Calculated properties

monoclinic SnHfZn4O8 [P2/m] / sX-LDA / theoretical widest gap near the Fermi level 3.439 eV / theoretical gap between filled and empty levels 3.439 eV
tetragonal Rh2IrTi3 [P4/mmm], Hf_Ti (next to 4 Ir, 4 Rh and 4 Ti), 1-in-12 replacement / MACE-MPA-0 (machine-learned potential) / substitution energy -0.05 eV
monoclinic La6P5S [C2/m], neutral V_P (site 3 of 3), vs. pure elements, 36 atoms/cell / r2SCAN+SOC (remark: doubtful: it includes the strain energy of another functional's geometry) / formation energy 3.94 eV
tetragonal AgSr8(100) surface [I4/mmm], 6.8 Å thick film / DFT (r2SCAN) / work function 2.70 eV